compound  case  functional  remark  result
monoclinic HfO2(-111) after fluorination to a coverage of 18.3 F/nm²  one impact of a neutral 5 eV H atom, incident along the normal, aimed at a point 0.1 Å from the highest Hf atom, on a line that passes 0.54 Å from F 1.8 Å above the top and 0.10 Å from Hf at the top, slab at 0 K, depths below the host's highest atom, negative above it  r2SCAN molecular dynamics  one trajectory, not a mean  projectile depth at 11.8 fs -1.84 Å; projectile depth at 14 fs -1.63 Å; projectile depth at 21 fs -1.38 Å; projectile depth at 27.9 fs -1.65 Å; projectile depth at 34.8 fs -2.69 Å; projectile depth at 41.4 fs -3.89 Å
bare NiSi(010), in the setting Pnma, whose b is the shortest axis  reaction BuSH → C4H9S* + H* (by C-H scission; BuSH = butanethiol), 1.13 nm² cell, gas at 10 Pa  transition-state theory on rev-vdW-DF2//r2SCAN+rVV10  this method missed its lab check on sticking probabilities; assumes that the H is carried off; the slab has a lower form; with estimated vibrations  log10(net TOF / s⁻¹) at 150 °C, without competing reactions 0.7; log10(net TOF / s⁻¹) at 250 °C, without competing reactions 0.5; log10(net TOF / s⁻¹) at 350 °C, without competing reactions 0.3; log10(net TOF / s⁻¹) at 450 °C, without competing reactions 0.2